DFT results

Compound; Space group; System; Functional; Result; experiment
YGaAl4N6; Cm; +1.5% biaxial strain in the (100) plane; DFT-PBEsol; "lattice constant a 11.65 Å; lattice constant b 3.274 Å; lattice constant c 7.720 Å; density 4.078 g/cm³; mean distance to the nearest neighbour 1.925 Å; shortest distance from Ga to its first shell of neighbours 1.919 Å"; -
TiVO4; I-4m2; +1.5% biaxial strain in the (001) plane; DFT (LDA); "lattice constant a 3.777 Å; lattice constant c 9.011 Å; density 4.206 g/cm³; mean distance to the nearest neighbour 1.904 Å; shortest distance from Ti to its first shell of neighbours 1.922 Å; longest distance from Ti to its first shell of neighbours 1.974 Å"; -
tetragonal ordered HfGe0.5Si0.5Te; #115; -; DFT-PBEsol; "lattice constant a 3.701 Å; density 9.402 g/cm³; mean distance to the nearest neighbour 2.771 Å; shortest distance from Si to its first shell of neighbours 2.617 Å; longest distance from Si to its first shell of neighbours 2.798 Å"; -
Pb2HfTiO6; I4/m; -2.25% biaxial strain in the (001) plane; DFT-PBE; "lattice constant a 5.585 Å; lattice constant c 8.329 Å; density 9.418 g/cm³; mean distance to the nearest neighbour 2.116 Å; shortest distance from Ti to its first shell of neighbours 1.946 Å; longest distance from Ti to its first shell of neighbours 2.042 Å"; -
ReSSe; P-3m1; -1% biaxial strain in the (0001) plane; PBE+D3(BJ); "lattice constant a 3.125 Å; lattice constant c 12.59 Å; density 9.276 g/cm³; mean distance to the nearest neighbour 2.433 Å; shortest distance from Se to its first shell of neighbours 2.587 Å; longest distance from Se to its first shell of neighbours 2.587 Å"; -
CsCl-type CaTl; #221; -; DFT-PBE; "lattice constant a 3.904 Å; density 6.820 g/cm³; mean distance to the nearest neighbour 3.381 Å; shortest distance from Ca to its first shell of neighbours 3.381 Å; longest distance from Ca to its first shell of neighbours 3.381 Å"; a = 3.847 Å (CsCl type)
tetragonal NiSi3P4; #121; at 4 GPa; DFT-PBE; "lattice constant a 5.144 Å; lattice constant c 10.32 Å; density 3.247 g/cm³; mean distance to the nearest neighbour 2.188 Å"; NiSi3P4 (I-42m) at ambient pressure: a = 5.16, c = 10.35 Å
Nb3Br8; R-3m; -1% biaxial strain in the (0001) plane; PBE+D3(BJ); "lattice constant a 6.984 Å; lattice constant c 38.73 Å; density 5.590 g/cm³; mean distance to the nearest neighbour 2.613 Å; shortest distance from Nb to its first shell of neighbours 2.562 Å; longest distance from Nb to its first shell of neighbours 2.847 Å"; unstrained Nb3Br8 (β, R-3m): a = 7.08, c = 38.975 Å, density 5.404 g/cm³ (X-ray density)
orthorhombic ordered Hf0.5Zr0.25Ti0.25O2; #25; ε_biax = +2% in the (001) plane; DFT-PBE; "lattice constant a 4.050 Å; lattice constant b 6.495 Å; lattice constant c 9.223 Å; density 4.271 g/cm³; mean distance to the nearest neighbour 1.949 Å; shortest distance from Zr to its first shell of neighbours 1.969 Å"; -
monoclinic ordered Sn0.5Ge1.5SiN4; #6; -; DFT-PBE; "lattice constant a 8.052 Å; lattice constant b 3.097 Å; lattice constant c 8.140 Å; density 4.741 g/cm³; mean distance to the nearest neighbour 1.802 Å; β of the conventional cell 119.4 °"; -
AgInI2; I4/mcm; +2% biaxial strain in the (110) plane; DFT (r2SCAN); "lattice constant a 8.428 Å; lattice constant c 7.825 Å; density 5.698 g/cm³; mean distance to the nearest neighbour 3.074 Å; shortest distance from In to its first shell of neighbours 3.628 Å; longest distance from In to its first shell of neighbours 4.214 Å"; -
monoclinic AgAl; #6; ε_biax = +3% in the (001) plane; DFT (r2SCAN); "lattice constant a 5.765 Å; lattice constant b 3.023 Å; lattice constant c 7.757 Å; density 6.630 g/cm³; mean distance to the nearest neighbour 2.775 Å; shortest distance from Ag to its first shell of neighbours 2.710 Å"; -